DFT results

tetragonal Sr₂Ca₂Bi₂S (space group I4/mmm) | PET-MAD-S 1.6 (machine-learned potential) | formation energy per atom -1.51 eV/atom
tetragonal BaAgIn₆ (space group P4/mmm) | DFT (PBEsol) | formation energy per atom -0.27 eV/atom
hexagonal BaAu₂ (space group P6/mmm) | PBEsol+SOC | formation energy per atom -0.66 eV/atom
TaSb2 (space group P4/nmm) | PET-OMAD-S (machine-learned potential) | formation energy per atom 0.09 eV/atom
InB3As2SbP (space group Pm) | WC (remark: doubtful: it includes the strain energy of another functional's geometry) | formation energy per atom 0.30 eV/atom
MgCdIn4O8 (space group F-43m) | hybrid DFT (HSE06) (remark: doubtful: it includes the strain energy of another functional's geometry) | formation energy per atom -1.75 eV/atom
rhombohedral Nb₅W₃ (space group R32) | hybrid DFT (HSE06) | formation energy per atom 0.16 eV/atom
Be4CdSSe4 (space group Imm2) | vdW-DF2 | formation energy per atom -0.83 eV/atom
rhombohedral BSe (space group R3̄m) | r2SCAN+D3(BJ) | formation energy per atom -0.22 eV/atom
cubic LiTiRhPb (space group F4̄3m) | PET-OMAD-S (machine-learned potential) | formation energy per atom -0.41 eV/atom
tetragonal CuIn₂PS₂ (space group I4̄m2) | hybrid DFT (HSE06) (remark: doubtful: it includes the strain energy of another functional's geometry) | formation energy per atom -0.51 eV/atom
tetragonal Ba₃GaO₅ (space group I4/mcm) | rev-vdW-DF2 (remark: doubtful: it includes the strain energy of another functional's geometry) | formation energy per atom -2.53 eV/atom
YTiIr2 (space group P4/mmm) | hybrid DFT (HSE06) | formation energy per atom -0.98 eV/atom
Z-phase TaCrN | RPA@r2SCAN | formation energy per atom -0.85 eV/atom
Mo2IrRh (space group P4/mmm) | MACE-MPA-0 (machine-learned potential) | formation energy per atom -0.23 eV/atom
Na4BaAs2 (space group R-3m) | r2SCAN+D4 | formation energy per atom -0.75 eV/atom